Computed values

## Ba3Ti2SnO9 in Cm
GGA-PBE results
calculated density: 6.285 g/cm^3
average nearest-neighbor distance ⟨dNN⟩: 2.147 Å
lattice parameter a: 10.01 Å
b-axis lattice constant: 5.758 Å
lattice parameter c: 7.064 Å
conventional-cell β: 90.19 degrees

## BaCaSn2O6 in P4mm
GGA-PBE results
calculated density: 5.959 g/cm^3
average nearest-neighbor distance ⟨dNN⟩: 2.185 Å
lattice parameter a: 5.851 Å
lattice parameter c: 4.157 Å
mean Sn-site bond distance (CN = 5): 2.068 Å

## α-Ti in P6_3/mmc
GGA-PBEsol results
calculated density: 4.752 g/cm^3
average nearest-neighbor distance ⟨dNN⟩: 2.841 Å
lattice parameter a: 2.901 Å
lattice parameter c: 4.590 Å
mean Ti-site bond distance (CN = 12): 2.871 Å
measured: density = 4.51 g/cm³ (α, hcp, 293 K), a = 2.95 Å (α, hexagonal)

## Ga2TeSe in P3m1
PBE+D3(BJ) results
calculated density: 5.265 g/cm^3
average nearest-neighbor distance ⟨dNN⟩: 2.511 Å
lattice parameter a: 3.934 Å
lattice parameter c: 32.56 Å

## Fe3Si in Pm-3m
GGA-PBEsol results
calculated density: 7.420 g/cm^3
average nearest-neighbor distance ⟨dNN⟩: 2.492 Å
lattice parameter a: 3.524 Å
mean Fe-site bond distance (CN = 12): 2.492 Å
measured: Fe3Si (cubic, Fm-3m): density = 7.23 g/cm³

## MgCuO2 in R-3m
GGA-PBE results
calculated density: 5.125 g/cm^3
average nearest-neighbor distance ⟨dNN⟩: 2.121 Å
lattice parameter a: 3.033 Å
lattice parameter c: 14.62 Å
mean Cu-site bond distance (CN = 6): 2.159 Å

## SnTi3S8 in P-4
GGA-PBEsol results
calculated density: 2.905 g/cm^3
average nearest-neighbor distance ⟨dNN⟩: 2.275 Å
lattice parameter a: 5.452 Å
lattice parameter c: 9.976 Å
mean S-site bond distance (CN = 2): 2.300 Å

## Mn3Co2Ni in P4/mmm
GGA-PBE results
calculated density: 7.914 g/cm^3
average nearest-neighbor distance ⟨dNN⟩: 2.488 Å
lattice parameter a: 2.883 Å
lattice parameter c: 8.617 Å
avg. 1NN shell distance (Mn site): 2.568 Å